Calculated properties

Formula, Space group, System, Theory, Result
orthorhombic WMo(110) surface, Cmme, 9.0 Å film, DFT-LDA, density of states within about 0.2 eV of the Fermi level 0.800 states/eV per atom
tetragonal Fe₄Co, I4/m, -, BLYP, density of states within about 0.2 eV of the Fermi level 0.523 states/eV per atom; spin polarisation near the Fermi level -8.14 %; largest spin moment on one atom 2.538 μB
Pt3Hg, Pm-3m, "(111) surface, 9.2 Å film", DFT (PBEsol), density of states within about 0.2 eV of the Fermi level 1.054 states/eV per atom
tetragonal BaCo₂As₂(101) surface, I4/mmm, 3.7 Å film, r2SCAN meta-GGA, density of states within about 0.2 eV of the Fermi level 0.645 states/eV per atom; spin polarisation near the Fermi level -20.79 %; largest spin moment on one atom 1.436 μB
Cu3Au-type TiPt₃(111) surface, -, 9.0 Å film, DFT (PBEsol), density of states within about 0.2 eV of the Fermi level 0.493 states/eV per atom
hexagonal RuIr(112̄0) surface, P6̄m2, 8.1 Å film, PW91, density of states within about 0.2 eV of the Fermi level 1.524 states/eV per atom
rhombohedral MnGa₂S₄, R3m, "2D sheet, 1 layer", DFT-LDA, density of states within about 0.2 eV of the Fermi level 0.281 states/eV per atom; spin polarisation near the Fermi level 15.77 %; largest spin moment on one atom 4.225 μB
orthorhombic Fe₂PtPd(110) surface, Pmmm, 8.7 Å film, vdW-DF, density of states within about 0.2 eV of the Fermi level 0.878 states/eV per atom; spin polarisation near the Fermi level -66.41 %; largest spin moment on one atom 3.090 μB